Calculated properties

When the Al(Si)–Coᵢ complex in silicon (Si) (0 charge state, C_3v configuration) is calculated with RPBE at r2SCAN's lattice (remark: further local modes may be missing), the average Al–Si bond length (4 bonds of the defect Al, 64-site supercell) is 2.443 Å.